Simulation summary

crystal  symmetry  case  theory  remark  ⁵⁹Co principal hyperfine coupling constant (smallest in magnitude) [MHz]  ⁵⁹Co principal A value (middle by magnitude) [MHz]  largest-magnitude principal value of the ⁵⁹Co hyperfine tensor [MHz]  cobalt-59 Fermi contact coupling due to core polarisation [MHz]
GaN (gallium mononitride)  -  Co<sub>i</sub> center, charge +1, spin 1, about C3v symmetry, nucleus: Co with 6 N at 2.13 to 2.41 Å and 6 Ga at 2.26 to 2.56 Å, part of the defect and with the most spin  DFT-HSE06  transition-metal guests' couplings missed their lab check; the orbital term is left out, and may be large  -136  -136  -180  -225
monoclinic HfO2  P21/c  Co on Hf's site, charge +1, spin 1, about C1 symmetry, nucleus: Co with 6 O at 1.83 to 2.06 Å, part of the defect and with the most spin  DFT-HSE06  transition-metal guests' couplings missed their lab check; a lower, rearranged state exists; the ground state is unsure; the orbital term is left out, and may be large  52.3  -72.9  -179  -164
Si (elemental silicon)  -  Co<sub>Si</sub> center, charge -1, spin 1, about Cs symmetry, nucleus: Co with 4 Si at 2.31 to 2.33 Å, part of the defect and with the most spin  DFT-HSE06  transition-metal guests' couplings missed their lab check; the orbital term is left out, and may be large  -25.7  -60.8  -133  -241